DFT results

yttrium gallium nitride YGaN2 (R-3m)
functional: r²SCAN+rVV10
mh* (harmonic average over directions): 0.734 mₑ

scandium gallium aluminum nitride ScGa4Al3N8 (Pm), -2% uniaxial strain along [100]
functional: r2SCAN
mh* (harmonic average over directions): 0.735 mₑ
energy difference ΔE with respect to the unstrained lattice: 3.999 meV per atom
uniaxial tensile stress (negative in compression): -5.433 GPa

CuI2NaO6 (Pc)
functional: PBEsol
remark: doubtful
mh* (harmonic average over directions): 3.837 mₑ

zinc-blende InP (F-43m), +1% biaxial strain in the (001) plane
functional: PBE+D4
mh* (harmonic average over directions): 0.109 mₑ
energy difference ΔE with respect to the unstrained lattice: 1.320 meV per atom
mean in-plane normal stress in the tension-positive convention: 0.826 GPa
measured: unstrained InP (sphalerite, F-43m): hole mass = 0.4 m_e

cubic O3SrTi, on the lattice of BaTiO3
functional: AM05
remark: doubtful
mh* (harmonic average over directions): 1.166 mₑ

LiBiCr4O8 (I-4m2)
functional: PBEsol
remark: doubtful
mh* (harmonic average over directions): 1.974 mₑ

Mg2TiSnO6 (R3)
functional: LDA+U
mh* (harmonic average over directions): 1.792 mₑ

Li2NbO6P (R3)
functional: mBJ
remark: doubtful
mh* (harmonic average over directions): 3.640 mₑ

GeSi2O6 (C2), +1.5% biaxial strain in the (100) plane
functional: r2SCAN
remark: doubtful
mh* (harmonic average over directions): 3.735 mₑ

BAs (F-43m), on the lattice of BP
functional: GLLB-SC
mh* (harmonic average over directions): 0.233 mₑ

GeSb2SeTe3 (R3m)
functional: rev-vdW-DF2
remark: doubtful: the gap is so narrow that the bands may be inverted
mh* (harmonic average over directions): 0.099 mₑ

Ge3N8Si3 (Pm), at 2 GPa
functional: PBEsol
mh* (harmonic average over directions): 1.293 mₑ

beta-Ge3N4
functional: PBE
remark: doubtful
mh* (harmonic average over directions): 6.065 mₑ

magnesium cadmium zinc telluride MgCd2ZnTe4 (Cm), -1% uniaxial strain along [001]
functional: LDA
mh* (harmonic average over directions): 0.193 mₑ

GeO8Si2Sn (Pmmm), +1.5% uniaxial strain along [010], other dimensions held
functional: PBEsol
mh* (harmonic average over directions): 1.354 mₑ
energy difference ΔE with respect to the unstrained lattice: 3.118 meV per atom
uniaxial tensile stress (negative in compression): 7.488 GPa

Cl3Cr2I3 (Amm2)
functional: rev-vdW-DF2
mh* (harmonic average over directions): 2.129 mₑ
largest atomic spin magnetic moment: 2.922 Bohr magnetons

HfZrSi2O8 (Amm2), at 3 GPa
functional: rev-vdW-DF2
mh* (harmonic average over directions): 1.273 mₑ

CSi (P3m1), at 1.5 GPa
functional: RPBE
mh* (harmonic average over directions): 0.559 mₑ
measured: CSi (α, P63mc) at ambient pressure: hole mass = 1 m_e (weighted average)

As2Cl2Na3V (Fmm2), at 2 GPa
functional: PBE
mh* (harmonic average over directions): 0.384 mₑ

cadmium zinc telluride CdZnTe2 (P-4m2), +0.8% uniaxial strain along [001]
functional: PBEsol+D3(BJ)
mh* (harmonic average over directions): 0.184 mₑ
energy difference ΔE with respect to the unstrained lattice: 0.255 meV per atom
uniaxial tensile stress (negative in compression): 0.269 GPa

HfCl4 (P2/c), +1% uniaxial strain along [001], other dimensions held
functional: PBE+D3(BJ)
remark: doubtful
mh* (harmonic average over directions): 1.754 mₑ

GeIn2O7Si (Cm), -1% biaxial strain in the (001) plane
functional: PBEsol
mh* (harmonic average over directions): 1.824 mₑ
energy difference ΔE with respect to the unstrained lattice: 1.407 meV per atom
mean in-plane normal stress in the tension-positive convention: -1.669 GPa

double perovskite Ca3O6W, +0.8% biaxial strain in the (001) plane
functional: PBE
remark: doubtful
mh* (harmonic average over directions): 3.989 mₑ

chalcopyrite As2GeMg
functional: PBEsol
mh* (harmonic average over directions): 0.132 mₑ
VRH shear modulus G: 24.87 GPa
Young's modulus (Voigt–Reuss–Hill average): 65.17 GPa
elastic constant C11: 85.83 GPa
elastic constant C12: 43.86 GPa